Computed values

monoclinic HfO2 [P21/c], S on O's site next to Si on Hf's site, charge -1, spin 1/2, on the O site with 4 Hf at a mean 2.20 Å, about C1 symmetry, nucleus: Si with 3 O at 1.66 to 1.70 Å and 1 S at 2.26 Å, part of the defect and with the most spin; PBEsol on HSE06 geometries (remark: this charge is never the stable one); site spin magnetisation (Voronoi-cell integration) 0.325 electrons
4H-silicon carbide [P6_3mc], P_C-Sc_Si associate, 4H polytype, charge +1, spin 1/2, on the quasi-cubic site of C and the quasi-cubic site of Si, about Cs symmetry, nucleus: Si with 4 C at 1.87 to 1.89 Å, 4.48 Å from the atom with the most spin, mean of 2 alike; DD-PBE0 on HSE06 geometries; site spin magnetisation (Voronoi-cell integration) 0.011 electrons